Computed values

| compound | symmetry | theory | result |
|---|---|---|---|
| Mg3NiGa3 | C2/m | DFT-r2SCAN | imaginary part of the interband dielectric function at 3 eV 18; imaginary part of the interband dielectric function at 5 eV 4.4 |
| La3Pt2Ag2Ge4 | Immm | DFT-r2SCAN | number of electrons in occupied 4d states per Ag atom 9.7; DOS-weighted average of E − EF over occupied Ag 4d states -5.00 eV; number of electrons in occupied 4s states per Ge atom 1.4; DOS-weighted average of E − EF over occupied Ge 4s states -8.65 eV; number of electrons in occupied 4p states per Ge atom 3.0; DOS-weighted average of E − EF over occupied Ge 4p states -2.64 eV |
| Hf2VFe3 | R-3m | DFT-r2SCAN | D(EF) with spin-orbit interaction 0.71 per eV per atom; cohesive energy including spin-orbit coupling 5.28 eV/atom |
| Cs2O8PbZr3 | R3m | DFT-r2SCAN | effective mass of holes in the a–b plane 5.0 m₀; hole mass parallel to the c-axis 3.1 m₀ |
| C7H9NO4S | P-1 | r²SCAN+rVV10 | 44 component of the elastic stiffness tensor in Voigt notation 16.1 GPa; 55 component of the elastic stiffness tensor in Voigt notation 7.7 GPa; 66 component of the elastic stiffness tensor in Voigt notation 8.5 GPa; 14 component of the elastic stiffness tensor in Voigt notation 1.7 GPa; 15 component of the elastic stiffness tensor in Voigt notation -2.3 GPa; 16 component of the elastic stiffness tensor in Voigt notation -4.4 GPa |
| O4PdRb4 | C2/m | DFT-r2SCAN | g(EF) 0.28 per eV per atom |
| CuAu14Zn | Amm2 | DFT-r2SCAN | D(EF) with spin-orbit interaction 0.27 per eV per atom |
| Br6I2Pu | C2/c | r²SCAN+rVV10 | average QTAIM atomic volume of Pu 19.8 Å^3; average QTAIM atomic volume of I 42.4 Å^3; average QTAIM atomic volume of Br 38.7 Å^3 |